Relaxed structures from a DFT study of Re on Al's site at the 1/2⟨110⟩ 60° dislocation in Al (Fm-3m)

They can include metastable forms and reference structures, such as a clean host or a free molecule. Learned potentials proposed many of the starting structures, and made any amorphous part.

The defect in the dipole's cell (Al629Re), relaxed in PBEsol with the first 429 atoms held:
630
Lattice="43.3893 0 -0.7098 1.2841 27.7781 0.7352 0 0 8.5178" pbc="T T T"
Al 25.912 0.876 -0.267
Al 20.826 1.059 -0.305
Al 22.583 3.271 -0.233
Al 24.313 5.518 -0.17
Al 21.109 7.94 -0.125
Al 22.811 10.21 -0.08
Al 24.48 12.485 -0.044
Al 26.127 14.764 -0.018
Al 29.335 19.42 0.063
Al 27.115 21.808 0.186
Al 3.698 10.674 0.251
Al 32.484 21.824 0.323
Al 28.861 24.051 0.342
Al 23.665 24.211 0.286
Al 25.457 26.413 0.371
Al 30.59 26.328 0.469
Al 34.118 24.101 0.629
Al 2.873 1.386 0.794
Al 4.491 3.717 0.83
Al 37.713 21.954 0.808
Al 39.265 24.295 0.781
Al 44.328 24.488 0.819
Al 41.233 19.77 0.943
Al 42.745 22.14 0.854
Al 8.019 1.49 0.991
Al 23.372 0.953 1.127
Al 18.273 1.177 1.109
Al 13.153 1.408 1.09
Al 9.747 3.768 1.118
Al 6.125 5.994 1.135
Al 36.403 19.545 1.119
Al 25.104 3.194 1.203
Al 20.053 3.373 1.179
Al 14.944 3.61 1.175
Al 21.814 5.596 1.242
Al 16.768 5.804 1.251
Al 11.492 6.012 1.274
Al 23.559 7.853 1.292
Al 18.676 8.045 1.302
Al 13.914 8.303 1.338
Al 9.278 8.399 1.398
Al 20.391 10.314 1.353
Al 15.6 10.571 1.396
Al 22.07 12.585 1.393
Al 17.28 12.84 1.433
Al 23.725 14.857 1.426
Al 31.666 19.453 1.421
Al 10.841 10.766 1.463
Al 12.485 13.056 1.479
Al 18.94 15.113 1.468
Al 14.131 15.335 1.505
Al 9.285 15.421 1.545
Al 25.39 17.122 1.455
Al 20.624 17.385 1.509
Al 15.8 17.611 1.541
Al 27.021 19.411 1.516
Al 2.543 26.828 1.519
Al 4.59 8.361 1.597
Al 6.091 10.733 1.584
Al 7.673 13.087 1.55
Al 4.438 15.35 1.617
Al 1.169 17.57 1.647
Al 6.042 17.709 1.586
Al 10.927 17.733 1.557
Al 22.338 19.655 1.564
Al 2.744 19.945 1.594
Al 17.502 19.881 1.586
Al 12.593 20.028 1.586
Al 7.667 20.05 1.58
Al 29.827 21.796 1.633
Al 24.432 21.901 1.617
Al 19.306 22.127 1.638
Al 4.342 22.299 1.57
Al 14.298 22.302 1.631
Al 9.317 22.37 1.6
Al 5.97 24.639 1.578
Al 7.621 26.969 1.622
Al 2.851 12.971 1.67
Al 26.252 24.1 1.717
Al 21.102 24.333 1.704
Al 16.026 24.549 1.694
Al 10.992 24.67 1.651
Al 12.698 26.944 1.728
Al 28.019 26.343 1.823
Al 22.895 26.523 1.777
Al 17.784 26.762 1.766
Al 31.489 24.067 1.857
Al 35.144 21.873 2.079
Al 36.709 24.197 2.152
Al 41.802 24.394 2.223
Al 5.437 1.463 2.298
Al 43.678 19.864 2.326
Al 40.24 22.048 2.268
Al 7.12 3.751 2.441
Al 42.132 17.473 2.403
Al 38.805 19.665 2.425
Al 20.826 1.059 2.534
Al 15.714 1.298 2.523
Al 10.59 1.477 2.476
Al 25.912 0.876 2.572
Al 22.583 3.271 2.606
Al 17.508 3.488 2.596
Al 12.357 3.721 2.583
Al 24.312 5.518 2.669
Al 19.304 5.694 2.663
Al 14.176 5.92 2.684
Al 8.78 6.023 2.666
Al 21.109 7.94 2.714
Al 16.274 8.166 2.736
Al 34.022 19.457 2.706
Al 11.592 8.408 2.785
Al 22.811 10.21 2.76
Al 17.988 10.436 2.791
Al 13.221 10.698 2.846
Al 24.48 12.485 2.796
Al 19.672 12.708 2.832
Al 26.127 14.764 2.822
Al 27.771 17.053 2.838
Al 6.946 8.365 2.88
Al 8.466 10.761 2.934
Al 14.886 12.964 2.875
Al 10.078 13.096 2.929
Al 21.332 14.981 2.868
Al 16.541 15.235 2.907
Al 11.711 15.399 2.942
Al 23.012 17.25 2.905
Al 18.22 17.507 2.947
Al 29.335 19.42 2.902
Al 5.264 13.044 3.023
Al 6.861 15.402 2.995
Al 3.602 17.651 3.031
Al 8.484 17.739 2.988
Al 13.367 17.689 2.969
Al 24.698 19.518 2.963
Al 19.935 19.776 2.998
Al 5.204 20.01 3.003
Al 15.051 19.967 3.008
Al 10.131 20.057 3.002
Al 27.115 21.808 3.026
Al 1.852 22.226 2.984
Al 6.83 22.35 3.002
Al 11.806 22.353 3.037
Al 3.457 24.572 2.968
Al 8.481 24.676 3.034
Al 5.082 26.911 2.983
Al 3.698 10.674 3.091
Al 2.017 15.271 3.087
Al 21.842 22.017 3.05
Al 16.796 22.224 3.058
Al 23.665 24.211 3.125
Al 18.557 24.448 3.121
Al 13.506 24.626 3.097
Al 10.161 26.978 3.105
Al 32.484 21.824 3.162
Al 28.861 24.051 3.181
Al 25.457 26.413 3.21
Al 20.337 26.644 3.191
Al 15.237 26.868 3.173
Al 30.59 26.328 3.308
Al 34.118 24.101 3.468
Al 2.873 1.386 3.633
Al 37.713 21.954 3.647
Al 39.265 24.295 3.62
Al 4.491 3.717 3.669
Al 42.745 22.14 3.694
Al 44.328 24.488 3.658
Al 8.019 1.49 3.83
Al 41.233 19.77 3.782
Al 18.273 1.177 3.948
Al 13.153 1.408 3.929
Al 23.372 0.953 3.966
Al 25.104 3.194 4.042
Al 20.053 3.373 4.018
Al 14.944 3.61 4.014
Al 9.747 3.768 3.958
Al 6.125 5.994 3.974
Al 36.403 19.545 3.958
Al 21.814 5.596 4.082
Al 16.768 5.804 4.09
Al 11.492 6.012 4.114
Al 23.559 7.853 4.131
Al 18.676 8.045 4.142
Al 13.914 8.303 4.177
Al 9.278 8.399 4.238
Al 20.391 10.314 4.192
Al 15.6 10.571 4.235
Al 22.07 12.585 4.233
Al 10.841 10.766 4.302
Al 17.28 12.84 4.272
Al 12.485 13.056 4.318
Al 23.725 14.857 4.265
Al 18.94 15.113 4.308
Al 14.131 15.335 4.344
Al 25.39 17.122 4.294
Al 20.624 17.385 4.349
Al 31.666 19.453 4.26
Al 4.59 8.361 4.436
Al 6.091 10.733 4.423
Al 7.673 13.087 4.389
Al 9.285 15.421 4.384
Al 15.8 17.611 4.38
Al 6.042 17.709 4.425
Al 10.927 17.733 4.397
Al 27.021 19.411 4.355
Al 22.338 19.655 4.403
Al 2.744 19.945 4.433
Al 17.502 19.881 4.426
Al 12.593 20.028 4.425
Al 7.667 20.05 4.419
Al 4.342 22.299 4.409
Al 9.317 22.37 4.44
Al 5.97 24.639 4.417
Al 2.543 26.828 4.358
Al 2.851 12.971 4.509
Al 4.438 15.35 4.456
Al 1.169 17.57 4.487
Al 29.827 21.796 4.472
Al 24.432 21.901 4.456
Al 19.306 22.127 4.477
Al 14.298 22.302 4.47
Al 21.102 24.333 4.543
Al 16.026 24.549 4.533
Al 10.992 24.67 4.49
Al 7.621 26.969 4.461
Al 26.252 24.1 4.556
Al 22.895 26.523 4.617
Al 17.784 26.762 4.605
Al 12.698 26.944 4.567
Al 31.489 24.067 4.696
Al 28.019 26.343 4.662
Al 35.144 21.873 4.918
Al 36.709 24.197 4.991
Al 5.437 1.463 5.137
Al 40.24 22.048 5.107
Al 41.802 24.394 5.062
Al 42.132 17.473 5.243
Al 43.678 19.864 5.165
Al 10.59 1.477 5.316
Al 7.12 3.751 5.281
Al 38.805 19.665 5.265
Al 25.912 0.876 5.411
Al 20.826 1.059 5.374
Al 15.714 1.298 5.362
Al 22.583 3.271 5.445
Al 17.508 3.488 5.436
Al 12.357 3.721 5.422
Al 24.312 5.518 5.508
Al 19.304 5.694 5.502
Al 14.176 5.92 5.523
Al 8.78 6.023 5.506
Al 34.022 19.457 5.545
Al 21.109 7.94 5.553
Al 16.274 8.166 5.576
Al 11.592 8.408 5.624
Al 22.811 10.21 5.599
Al 17.988 10.436 5.63
Al 24.48 12.485 5.635
Al 6.946 8.365 5.72
Al 13.221 10.698 5.685
Al 19.672 12.708 5.671
Al 14.886 12.964 5.714
Al 26.127 14.764 5.661
Al 21.332 14.981 5.707
Al 16.541 15.235 5.746
Al 27.771 17.053 5.677
Al 23.012 17.25 5.744
Al 29.335 19.42 5.742
Al 8.466 10.761 5.773
Al 10.078 13.096 5.768
Al 6.861 15.402 5.835
Al 11.711 15.399 5.781
Al 18.22 17.507 5.787
Al 8.484 17.739 5.827
Al 13.367 17.689 5.809
Al 24.698 19.518 5.802
Al 19.935 19.776 5.837
Al 5.204 20.01 5.842
Al 15.051 19.967 5.847
Al 10.131 20.057 5.841
Al 1.852 22.226 5.823
Al 6.83 22.35 5.841
Al 3.457 24.572 5.807
Al 5.082 26.911 5.823
Al 3.698 10.674 5.93
Al 5.264 13.044 5.863
Al 2.017 15.271 5.926
Al 3.602 17.651 5.871
Al 27.115 21.808 5.865
Al 21.842 22.017 5.889
Al 16.796 22.224 5.897
Al 11.806 22.353 5.877
Al 13.506 24.626 5.936
Al 8.481 24.676 5.873
Al 10.161 26.978 5.945
Al 32.484 21.824 6.002
Al 28.861 24.051 6.02
Al 23.665 24.211 5.965
Al 18.557 24.448 5.96
Al 25.457 26.413 6.049
Al 20.337 26.644 6.031
Al 15.237 26.868 6.012
Al 30.59 26.328 6.147
Al 34.118 24.101 6.307
Al 2.873 1.386 6.472
Al 4.491 3.717 6.508
Al 37.713 21.954 6.486
Al 42.745 22.14 6.533
Al 39.265 24.295 6.459
Al 44.328 24.488 6.497
Al 41.233 19.77 6.622
Al 8.019 1.49 6.669
Al 23.372 0.953 6.806
Al 18.273 1.177 6.787
Al 13.153 1.408 6.769
Al 9.747 3.768 6.797
Al 6.125 5.994 6.814
Al 36.403 19.545 6.797
Al 25.104 3.194 6.882
Al 20.053 3.373 6.858
Al 14.944 3.61 6.853
Al 21.814 5.596 6.921
Al 16.768 5.804 6.929
Al 11.493 6.012 6.953
Al 23.559 7.853 6.971
Al 18.676 8.045 6.981
Al 13.914 8.303 7.016
Al 20.391 10.314 7.032
Al 9.278 8.399 7.077
Al 15.6 10.571 7.074
Al 10.841 10.766 7.142
Al 22.07 12.585 7.072
Al 17.28 12.84 7.112
Al 23.725 14.857 7.105
Al 18.94 15.113 7.147
Al 25.39 17.122 7.134
Al 31.666 19.453 7.1
Al 7.673 13.087 7.228
Al 12.485 13.056 7.157
Al 14.131 15.335 7.183
Al 9.285 15.421 7.223
Al 20.624 17.385 7.188
Al 15.8 17.611 7.219
Al 10.927 17.733 7.236
Al 27.021 19.411 7.194
Al 22.338 19.655 7.243
Al 4.342 22.299 7.248
Al 2.543 26.828 7.197
Al 4.59 8.361 7.275
Al 6.091 10.733 7.262
Al 2.851 12.971 7.348
Al 4.438 15.35 7.295
Al 1.169 17.57 7.326
Al 6.042 17.709 7.265
Al 2.744 19.945 7.273
Al 17.502 19.881 7.265
Al 12.593 20.028 7.264
Al 7.667 20.05 7.258
Al 29.827 21.796 7.312
Al 24.432 21.901 7.295
Al 19.306 22.127 7.316
Al 14.298 22.302 7.31
Al 9.317 22.37 7.279
Al 5.97 24.639 7.256
Al 10.992 24.67 7.33
Al 7.621 26.969 7.301
Al 26.252 24.1 7.396
Al 21.102 24.333 7.382
Al 16.026 24.549 7.372
Al 17.784 26.762 7.445
Al 12.698 26.944 7.406
Al 31.489 24.067 7.536
Al 28.019 26.343 7.502
Al 22.895 26.523 7.456
Al 35.144 21.873 7.758
Al 36.709 24.197 7.831
Al 40.24 22.048 7.947
Al 41.802 24.394 7.901
Al 5.437 1.463 7.977
Al 43.678 19.864 8.005
Al 7.12 3.751 8.12
Al 42.132 17.473 8.082
Al 38.805 19.665 8.104
Al 15.714 1.298 8.202
Al 10.59 1.477 8.155
Al 17.508 3.488 8.275
Al 12.357 3.721 8.262
Al 19.304 5.694 8.341
Al 8.78 6.023 8.345
Al 14.176 5.92 8.362
Al 16.274 8.166 8.415
Al 34.022 19.457 8.385
Al 11.592 8.408 8.464
Al 17.988 10.436 8.47
Al 13.221 10.698 8.524
Al 19.672 12.708 8.511
Al 21.332 14.981 8.546
Al 27.771 17.053 8.516
Al 6.946 8.365 8.559
Al 8.466 10.761 8.613
Al 14.886 12.964 8.553
Al 10.078 13.096 8.607
Al 16.541 15.235 8.586
Al 11.711 15.399 8.621
Al 23.012 17.25 8.583
Al 18.22 17.507 8.626
Al 13.367 17.689 8.648
Al 24.698 19.518 8.641
Al 3.457 24.572 8.647
Al 5.264 13.044 8.702
Al 6.861 15.402 8.674
Al 3.602 17.651 8.71
Al 8.484 17.739 8.667
Al 19.935 19.776 8.677
Al 5.204 20.01 8.681
Al 15.051 19.967 8.687
Al 10.131 20.057 8.68
Al 21.842 22.017 8.728
Al 1.852 22.226 8.663
Al 16.796 22.224 8.737
Al 6.83 22.35 8.681
Al 11.806 22.353 8.716
Al 8.481 24.676 8.713
Al 5.082 26.911 8.662
Al 2.017 15.271 8.766
Al 18.557 24.448 8.8
Al 13.506 24.626 8.776
Al 10.161 26.978 8.784
Al 20.337 26.644 8.87
Al 15.237 26.868 8.852
Al 42.274 10.449 -0.295
Al 39.011 12.65 -0.258
Al 30.99 0.852 -0.166
Al 27.618 3.15 -0.19
Al 35.869 7.873 -0.216
Al 40.748 8.042 -0.193
Al 37.457 10.268 -0.16
Al 34.177 12.449 -0.159
Al 36.068 0.993 -0.065
Al 32.635 3.174 -0.125
Al 37.664 3.346 -0.071
Al 29.298 5.452 -0.146
Al 34.25 5.498 -0.097
Al 39.206 5.702 -0.115
Al 26.024 7.792 -0.126
Al 30.961 7.775 -0.125
Al 27.69 10.084 -0.094
Al 32.608 10.081 -0.139
Al 29.328 12.396 -0.084
Al 30.944 14.727 -0.086
Al 41.148 1.192 0
Al 42.727 3.523 -0.031
Al 2.204 8.271 0.344
Al 0.89 5.865 0.653
Al 35.739 26.431 0.667
Al 40.841 26.636 0.753
Al 42.991 15.171 1.012
Al 39.717 17.364 1.042
Al 41.419 12.751 1.098
Al 38.166 14.944 1.147
Al 28.45 0.843 1.195
Al 43.181 8.149 1.166
Al 39.875 10.345 1.196
Al 36.591 12.553 1.22
Al 34.916 17.134 1.21
Al 33.53 0.908 1.313
Al 30.131 3.149 1.265
Al 35.149 3.235 1.324
Al 26.814 5.469 1.262
Al 31.772 5.469 1.292
Al 36.716 5.628 1.306
Al 41.741 5.768 1.322
Al 28.497 7.764 1.297
Al 33.457 7.792 1.291
Al 38.27 7.97 1.265
Al 25.246 10.131 1.331
Al 30.145 10.081 1.31
Al 35.042 10.126 1.268
Al 31.757 12.401 1.304
Al 33.354 14.757 1.277
Al 38.601 1.1 1.389
Al 40.184 3.439 1.368
Al 26.902 12.42 1.358
Al 28.536 14.722 1.372
Al 30.147 17.055 1.366
Al 1.292 10.566 1.763
Al 33.174 26.357 2.001
Al 1.9 3.62 2.147
Al 38.293 26.535 2.14
Al 0.314 1.289 2.16
Al 3.46 5.946 2.214
Al 43.39 26.733 2.198
Al 43.83 12.868 2.448
Al 40.578 15.06 2.498
Al 37.313 17.247 2.538
Al 27.617 3.15 2.648
Al 40.752 8.042 2.649
Al 37.455 10.268 2.637
Al 42.281 10.449 2.553
Al 39.012 12.651 2.587
Al 35.759 14.841 2.638
Al 30.989 0.853 2.678
Al 32.632 3.173 2.719
Al 29.298 5.452 2.702
Al 34.248 5.496 2.7
Al 39.211 5.703 2.744
Al 26.024 7.792 2.713
Al 30.96 7.773 2.719
Al 27.69 10.083 2.739
Al 32.607 10.084 2.723
Al 34.176 12.45 2.687
Al 30.945 14.728 2.747
Al 32.525 17.079 2.716
Al 36.069 0.997 2.783
Al 41.145 1.191 2.832
Al 37.664 3.348 2.771
Al 42.729 3.524 2.806
Al 35.866 7.865 2.777
Al 29.328 12.398 2.755
Al 2.204 8.272 3.183
Al 0.888 5.867 3.485
Al 35.74 26.432 3.506
Al 40.839 26.634 3.593
Al 41.42 12.746 3.939
Al 42.988 15.165 3.855
Al 39.715 17.358 3.885
Al 28.455 0.847 4.035
Al 43.185 8.154 4.007
Al 39.829 10.32 4.038
Al 38.162 14.943 3.987
Al 30.133 3.156 4.106
Al 26.808 5.466 4.104
Al 31.828 5.492 4.138
Al 28.492 7.761 4.139
Al 38.257 7.944 4.14
Al 30.124 10.086 4.147
Al 35.027 10.099 4.147
Al 31.744 12.419 4.141
Al 36.588 12.495 4.067
Al 33.354 14.765 4.118
Al 34.915 17.14 4.053
Al 33.541 0.914 4.157
Al 38.597 1.096 4.231
Al 35.157 3.289 4.168
Al 40.202 3.42 4.201
Al 36.739 5.649 4.184
Al 41.761 5.767 4.158
Al 33.479 7.817 4.169
Al 25.246 10.131 4.17
Al 26.902 12.418 4.198
Al 28.536 14.724 4.211
Al 30.148 17.057 4.205
Al 1.296 10.57 4.606
Al 33.18 26.362 4.84
Al 0.311 1.287 4.998
Al 1.896 3.623 4.985
Al 38.292 26.534 4.981
Al 43.388 26.734 5.037
Al 3.462 5.944 5.053
Al 43.83 12.864 5.288
Al 40.574 15.05 5.337
Al 42.255 10.439 5.387
Al 39.004 12.638 5.421
Al 37.31 17.246 5.379
Al 30.997 0.86 5.515
Al 27.618 3.155 5.488
Al 29.328 5.463 5.539
Re 35.877 7.864 5.536
Al 40.729 8.035 5.486
Al 37.397 10.171 5.5
Al 34.175 12.423 5.522
Al 35.76 14.812 5.472
Al 36.068 1.022 5.618
Al 32.648 3.191 5.556
Al 37.665 3.369 5.609
Al 42.739 3.518 5.646
Al 34.328 5.588 5.56
Al 39.298 5.65 5.576
Al 26.019 7.793 5.553
Al 30.99 7.786 5.558
Al 27.691 10.084 5.582
Al 32.531 10.137 5.553
Al 29.319 12.403 5.595
Al 30.944 14.727 5.589
Al 32.522 17.086 5.556
Al 41.145 1.191 5.675
Al 2.208 8.27 6.022
Al 0.886 5.869 6.326
Al 35.744 26.435 6.344
Al 40.841 26.632 6.432
Al 42.987 15.166 6.692
Al 39.714 17.359 6.722
Al 43.181 8.154 6.842
Al 41.419 12.744 6.775
Al 38.161 14.942 6.823
Al 28.454 0.848 6.872
Al 30.134 3.157 6.94
Al 26.809 5.466 6.938
Al 36.735 5.653 6.947
Al 33.482 7.816 6.931
Al 38.257 7.946 6.907
Al 35.03 10.099 6.906
Al 39.826 10.323 6.868
Al 36.59 12.495 6.892
Al 34.917 17.139 6.887
Al 33.54 0.914 6.989
Al 35.159 3.29 6.998
Al 31.83 5.494 6.967
Al 41.76 5.766 7.004
Al 28.492 7.761 6.973
Al 25.246 10.131 7.01
Al 30.125 10.085 6.993
Al 26.902 12.419 7.037
Al 31.744 12.419 6.987
Al 33.355 14.766 6.953
Al 30.147 17.056 7.046
Al 38.6 1.096 7.066
Al 40.199 3.424 7.051
Al 28.536 14.723 7.051
Al 1.293 10.57 7.439
Al 33.177 26.361 7.677
Al 0.312 1.289 7.838
Al 1.896 3.624 7.824
Al 38.292 26.532 7.814
Al 3.464 5.944 7.893
Al 43.388 26.733 7.877
Al 43.83 12.868 8.128
Al 40.577 15.056 8.173
Al 37.313 17.247 8.218
Al 35.761 14.84 8.305
Al 32.525 17.08 8.394

The defect in the perfect supercell (Al242Re), relaxed in PBEsol with the first 39 atoms held:
243
Lattice="22.1298 0 1.4196 12.2943 20.8642 1.4196 0 0 8.5178" pbc="T T T"
Al 7.377 6.955 1.42
Al 9.016 9.273 1.42
Al 8.196 4.637 2.839
Al 9.836 6.955 2.839
Al 6.557 9.273 2.839
Al 11.475 9.273 2.839
Al 26.228 9.273 2.839
Al 18.032 11.591 2.839
Al 22.949 11.591 2.839
Al 19.671 13.91 2.839
Al 21.31 16.228 2.839
Al 7.377 6.955 4.259
Al 9.016 9.273 4.259
Al 20.491 11.591 4.259
Al 22.13 13.91 4.259
Al 8.196 4.637 5.679
Al 9.836 6.955 5.679
Al 6.557 9.273 5.679
Al 11.475 9.273 5.679
Al 26.228 9.273 5.679
Al 18.032 11.591 5.679
Al 22.949 11.591 5.679
Al 19.671 13.91 5.679
Al 21.31 16.228 5.679
Al 7.377 6.955 7.098
Al 9.016 9.273 7.098
Al 20.491 11.591 7.098
Al 22.13 13.91 7.098
Al 8.196 4.637 8.518
Al 9.836 6.955 8.518
Al 6.557 9.273 8.518
Al 11.475 9.273 8.518
Al 26.228 9.273 8.518
Al 18.032 11.591 8.518
Al 22.949 11.591 8.518
Al 19.671 13.91 8.518
Al 21.31 16.228 8.518
Al 20.491 11.591 9.937
Al 22.13 13.91 9.937
Al 2.437 0.005 1.418
Al 7.371 0.003 1.421
Al 18.88 2.248 1.388
Al 4.089 2.324 1.416
Al 9.014 2.317 1.421
Al 13.931 2.319 1.422
Al 5.733 4.638 1.421
Al 10.655 4.631 1.418
Al 15.571 4.637 1.423
Al 17.222 6.943 1.417
Al 12.298 6.954 1.419
Al 13.935 9.274 1.419
Al 10.646 11.598 1.419
Al 15.571 11.592 1.421
Al 12.283 13.923 1.418
Al 13.935 16.229 1.424
Al 4.899 0.006 2.84
Al 9.842 0 2.84
Al 19.673 0.002 2.765
Al 1.644 2.333 2.84
Al 6.549 2.322 2.84
Al 11.482 2.312 2.842
Al 16.44 2.287 2.83
Al 3.275 4.639 2.841
Al 13.119 4.634 2.84
Al 18.039 4.612 2.839
Al 22.958 4.644 2.837
Al 14.759 6.949 2.842
Al 19.678 6.945 2.835
Al 4.916 6.956 2.839
Al 24.589 6.955 2.837
Al 16.397 9.269 2.84
Al 21.316 9.27 2.84
Al 8.191 11.594 2.842
Al 13.109 11.596 2.841
Al 27.867 11.594 2.837
Al 9.831 13.921 2.835
Al 14.746 13.917 2.843
Al 24.596 13.911 2.839
Al 29.51 13.917 2.836
Al 16.387 16.234 2.839
Al 26.234 16.236 2.837
Al 11.465 16.251 2.84
Al 31.143 16.277 2.836
Al 22.953 18.544 2.838
Al 13.068 18.579 2.832
Al 18.024 18.553 2.841
Al 27.913 18.56 2.835
Al 32.757 18.617 2.808
Al 24.602 20.857 2.835
Al 29.582 20.86 2.802
Al 21.332 2.344 2.862
Al 2.436 0.006 4.263
Al 7.37 0.001 4.26
Al 22.072 0.027 4.26
Al 4.087 2.323 4.266
Al 9.013 2.319 4.26
Al 13.958 2.317 4.259
Al 18.896 2.274 4.26
Al 5.733 4.641 4.258
Al 10.659 4.633 4.262
Al 15.584 4.617 4.258
Al 20.496 4.643 4.259
Al 17.223 6.935 4.259
Al 12.294 6.95 4.26
Al 22.131 6.952 4.26
Al 13.935 9.27 4.259
Al 18.856 9.265 4.259
Al 23.776 9.274 4.257
Al 10.651 11.599 4.26
Al 15.572 11.594 4.259
Al 25.407 11.59 4.258
Al 12.283 13.929 4.26
Al 17.213 13.914 4.258
Al 27.046 13.909 4.255
Al 13.923 16.247 4.26
Al 18.848 16.232 4.256
Al 23.773 16.224 4.26
Al 28.68 16.222 4.254
Al 15.549 18.547 4.259
Al 20.493 18.546 4.258
Al 25.419 18.542 4.253
Al 30.304 18.521 4.281
Al 27.071 20.858 4.255
Al 4.904 0.007 5.684
Al 9.84 -0.002 5.678
Al 1.593 2.304 5.683
Al 6.553 2.321 5.681
Al 11.482 2.312 5.677
Al 16.439 2.285 5.686
Al 21.332 2.343 5.657
Al 3.272 4.629 5.682
Al 13.12 4.63 5.679
Al 18.041 4.613 5.678
Al 22.956 4.642 5.684
Al 14.76 6.947 5.675
Al 19.676 6.943 5.684
Al 4.91 6.953 5.679
Al 24.59 6.954 5.683
Al 16.398 9.268 5.678
Al 21.315 9.27 5.677
Al 8.19 11.594 5.678
Al 13.11 11.595 5.678
Al 27.859 11.59 5.68
Al 9.829 13.919 5.683
Al 14.747 13.915 5.675
Al 24.59 13.909 5.678
Al 29.506 13.911 5.678
Al 16.387 16.23 5.678
Al 26.232 16.226 5.678
Al 31.14 16.221 5.679
Al 11.467 16.252 5.679
Al 22.958 18.543 5.679
Al 27.863 18.532 5.679
Al 13.067 18.577 5.687
Al 18.024 18.552 5.676
Al 32.74 18.59 5.678
Al 29.565 20.838 5.677
Al 24.607 20.858 5.679
Al 19.669 -0.002 5.753
Al 7.376 0.002 7.098
Al 22.054 0.004 7.136
Al 18.879 2.247 7.13
Al 4.064 2.308 7.098
Al 9.019 2.317 7.099
Al 13.932 2.318 7.095
Al 5.734 4.632 7.1
Al 10.656 4.63 7.098
Al 15.572 4.635 7.094
Al 20.493 4.587 7.102
Al 17.224 6.942 7.1
Al 22.127 6.948 7.102
Al 12.297 6.953 7.098
Al 13.936 9.273 7.098
Al 18.861 9.267 7.099
Al 23.769 9.27 7.101
Al 10.648 11.595 7.101
Al 15.572 11.59 7.099
Al 25.407 11.594 7.098
Al 12.284 13.921 7.102
Al 17.209 13.911 7.099
Al 27.047 13.91 7.101
Al 13.936 16.227 7.095
Al 18.851 16.233 7.099
Al 23.773 16.227 7.097
Al 28.679 16.221 7.101
Al 15.576 18.545 7.096
Al 20.492 18.548 7.098
Al 25.417 18.541 7.103
Al 30.305 18.52 7.075
Al 27.07 20.86 7.1
Al 4.903 0.006 8.517
Al 9.836 -0.001 8.519
Al 14.8 0.006 8.516
Re 19.671 0 8.518
Al 21.264 2.249 8.52
Al 1.594 2.301 8.516
Al 6.554 2.321 8.516
Al 11.481 2.312 8.519
Al 16.354 2.337 8.518
Al 3.271 4.628 8.517
Al 13.107 4.638 8.516
Al 18.037 4.588 8.518
Al 22.946 4.627 8.52
Al 14.763 6.947 8.517
Al 19.678 6.918 8.517
Al 24.583 6.948 8.52
Al 4.91 6.952 8.519
Al 16.395 9.27 8.517
Al 21.309 9.267 8.519
Al 8.197 11.597 8.517
Al 13.111 11.595 8.519
Al 27.868 11.597 8.518
Al 9.829 13.946 8.519
Al 14.744 13.917 8.519
Al 24.596 13.914 8.517
Al 29.509 13.918 8.52
Al 16.399 16.226 8.52
Al 26.235 16.237 8.519
Al 11.47 16.276 8.518
Al 31.142 16.276 8.519
Al 13.152 18.527 8.518
Al 22.952 18.544 8.521
Al 18.025 18.553 8.517
Al 27.912 18.563 8.52
Al 32.756 18.616 8.55
Al 14.706 20.858 8.52
Al 24.603 20.859 8.52
Al 29.579 20.859 8.555
Al 22.057 0.005 9.901
Al 20.494 4.588 9.937
Al 22.127 6.946 9.936
Al 18.859 9.269 9.935
Al 23.768 9.268 9.937
Al 25.41 11.593 9.935
Al 17.21 13.911 9.938
Al 27.053 13.917 9.936
Al 18.851 16.234 9.938
Al 23.772 16.233 9.937
Al 28.69 16.237 9.937
Al 15.574 18.546 9.941
Al 20.487 18.548 9.937
Al 25.442 18.557 9.938
Al 30.373 18.615 9.936
